RPBE//r2SCAN+rVV10 predicts that the reaction Ge2H5* → GeH2* + GeH3* (decomposition of an adsorbed fragment; the group's GeH3 moves to a surface Ge atom that is three or more bonds from its site, and its Ge atom bonds to a surface Ge atom that is bonded to its site) at the two atoms of one dimer (Ge-Ge2H5 and Ge-H) on otherwise clean Si(001)-2×1, with its top layer of Ge (2.36 nm² cell) (remark: r2SCAN+rVV10 missed its lab check on barriers; a lower path may exist; other bonds change too) has an activation energy of 2.14 eV and an activation energy of the reverse reaction starting from an intermediate of 2.55 eV.

HSE06-D3(BJ)//r2SCAN+rVV10 gives the reaction Ru(chd)(CO)2* + H2 → Ru(chd)(CO)2(H2) (which leaves the surface) on amorphous SiO2 with 4.1 OH per nm², carrying the product of Ru(chd)(CO)3 → Ru(chd)(CO)2* + CO (surface cell area 1.45 nm²) (remark: not checked against measurements; a higher saddle may lie on the way; one patch of a glass that a learned potential made; the precursor's own reaction is doubtful; the slab has a lower form) an energy barrier with respect to the adsorbed state of 0.21 eV, a TS energy relative to separated reactants of 0.18 eV and a largest barrier from any local minimum along the path of 0.25 eV.

rev-vdW-DF2//r2SCAN+rVV10 gives the etch step (*Si)2SiBr2 + HBr(g) → (*Si)SiBr3 + *SiH (HBr breaking the Si-Si back bond; once the site has reacted with 1 HBr) on Si(100)-(2×1), with one Br on each dimer atom (1.18 nm² cell) (remark: r2SCAN+rVV10 missed its lab check on barriers; a lower path may exist; includes the strain of a crowded layer) a reaction barrier with respect to the adsorbed reactant of 1.76 eV, a TS energy relative to separated reactants of 1.54 eV, an activation energy of the reverse reaction of 1.67 eV and an overall barrier height, max(Ej − Ei) for state j after state i of 1.76 eV.

optB88-vdW//r2SCAN+rVV10 predicts that the reaction SiMe3(NHSiMe3) → C6H18NSi2* + H* (by C-H scission, with the H going to the surface's N; SiMe3(NHSiMe3) = hexamethyldisilazane) on clean TiN(100) surface (surface cell area 1.16 nm²) (remark: r2SCAN+rVV10 missed its lab check on barriers) has an energy barrier with respect to the adsorbed state of 1.17 eV and a TS energy relative to separated reactants of 0.18 eV.

optB88-vdW//r2SCAN+rVV10 gives the reaction C4H10O3P* + H* → C4H10 + HO3P* at a full inhibitor layer of butylphosphonic acid (bound by BuPO3H2 + OH* → PC4H10O3* + H2O; 3.3 per nm²) on a-HfO2 with an OH site density of 6.7 sites/nm² (surface cell area 1.19 nm²) (remark: r2SCAN+rVV10 missed its lab check on layers' densities and losses; one patch of a glass that a learned potential made; other bonds change too) an activation barrier of 3.36 eV, a ΔE_rxn (adsorbed products) of 2.15 eV, a ΔE_rxn to the separated products of 2.86 eV and an energy of desorption of the volatile product of 0.71 eV.

r2SCAN+rVV10 predicts that the reaction NH2* + iPrOH → OiPr* + NH3 (iPrOH = isopropanol) on amorphous Si3N4 with 4.3 NH2 and 4.3 NH per 100 Å² of surface (surface cell area 1.16 nm²) (remark: this method missed its lab check on barriers; its edge-sharing tetrahedra may be unusually reactive; one patch of a glass that a learned potential made; the slab has a lower form) has an energy barrier with respect to the adsorbed state of 1.63 eV and a TS energy relative to separated reactants of 0.71 eV.

r2SCAN+rVV10 predicts that the reaction MoCl5 → MoCl5* (between the inhibitors) at a full inhibitor layer of ethanol (bound by EtOH → C2H5O* + ½ H2; 6.7 per nm²) on bare tungsten(110) (surface cell area 1.48 nm²) (remark: not checked against measurements; the adsorbed precursor is ionized, so this holds only at about one per cell; the inhibitors move aside, over an unknown barrier; the top may be a constrained point on the way into the layer) has an energy barrier with respect to the adsorbed state of 1.75 eV.

rev-vdW-DF2//r2SCAN+rVV10 gives the reaction SiMe2(NMe2)2 → SiMe2(NMe2)* + NMe2* (dissociative adsorption) on pristine α-Al2O3(0001) (1.37 nm² supercell) (remark: r2SCAN+rVV10 missed its lab check on barriers) an activation energy with respect to the adsorbed reactant of 0.42 eV, a transition state energy with respect to the isolated reactants of -1.80 eV and an activation energy of the reverse reaction of 0.60 eV.

rev-vdW-DF2 on r2SCAN+rVV10 geometries predicts that the reaction P-O + NH3 → P-NH2 + H-O of one molecule with one P-O bond in BPSG (Si28B6P4O75 model, Si:B:P = 14:3:2) (at a single typical bond 1.57 Å long, where the attacked phosphorus has 4 P–O bonds and the leaving oxygen has 1 O–P and 1 O–Si bonds 138° apart) (remark: barely checked against measurements; the glass is a bond-switching model; other bonds change too; probably about 0.2 eV too low, to judge by coupled cluster on molecules; the highest of 2 saddles; the H passes by way of another atom; includes the molecule's move from another atom, where it may react more easily; a higher saddle may lie on the way) has an E_act with respect to the molecule's most favorable state next to the bond of 1.66 eV.